{"formula": "NaMg16Zn15HTe31", "sg": "No. 8", "case": "(1 1 1) face", "xc": "r2SCAN meta-GGA", "surface energy σ [J m-2]": 0.31}
{"formula": "Li2TiN2", "sg": "No. 73", "case": "(1 1 0) face", "xc": "r2SCAN meta-GGA", "surface energy σ [J m-2]": 1.74}